We ran PBEsol on MnP-type RhAs and found that its shear modulus is 69 GPa and its Young's modulus is 184 GPa.
When Pd₃Pt₂ in I4/mmm is calculated with r²SCAN, the largest atomic moment is 0.41 μB, the magnetisation is 0.30 T, the size of the spin polarisation at Fermi level is 48 % and the lead of parallel spins over the best other order is 5 meV per magnetic atom.
When KZr₁₂Te₁₆ in P1̄ is calculated with r²SCAN, the density is 6.16 g/cm³, the energy above competing phases is -9 meV/atom, the cohesive energy is 4.74 eV/atom and the states at Fermi level is 0.44 per eV per atom.
When a neutral Zr vacancy in BaZrTe3 in Pnma (Zr-rich) is calculated with r2SCAN+rVV10, the formation energy is 4.61 eV.